{"compound": "AlN(10-10), with one F on each top Al and one H on each top N, after adsorbing 1.1 HF per nm²", "system": "removal of one surface atom as AlF3(g), 0.93 nm² cell", "method": "rev-vdW-DF2//r²SCAN+rVV10", "remark": "not checked against measurements; an upper bound", "ΔE_removal at the most favorable site found, with any ligands drawn from the surface [eV]": 3.79}